crystal; space group; case; functional; remark; result
zincblende GeC; F-43m, No. 216; +1% biaxial strain parallel to (001); DFT-LDA; -; "harmonic mean of the directional hole effective masses 0.369 m_e; strain energy per atom 2.720 meV/atom; average in-plane normal stress (+ tensile, − compressive) 3.620 GPa"
Ca2Ag3Ga3; Pm, No. 6; -; DFT (PBE); -; mean atomic volume 21.5 Å³ per atom
LuInTa2O8; P2, No. 3; -; DFT-LDA; doubtful; harmonic mean of the directional hole effective masses 1.454 m_e
ordered WS1.5Se0.5; Cm, No. 8; under uniaxial strain of -0.5% in the [010] direction; PBE+D3(BJ); -; computed lowest direct bandgap 1.497 eV
ordered Ge0.5Si2.5N4; Pm, No. 6; +0.8% biaxial strain parallel to (001); GFN1-xTB (tight binding); -; "strain energy per atom 1.498 meV/atom; average in-plane normal stress (+ tensile, − compressive) 2.550 GPa"
tetragonal PbTiO3; P4mm; -; TPSS; doubtful: it includes the strain energy of another functional's geometry; structural energy difference relative to the Pm-3m form -2.15 meV/atom
WS3; P4/nmm, No. 129; at 4.5 GPa; PBE+D3(BJ); -; volume change -12.11 %
Fe2Co3Ni; P3m1; +1.5% biaxial strain in the (11-20) plane; DFT (PBE); -; mean atomic volume 11.5 Å³ per atom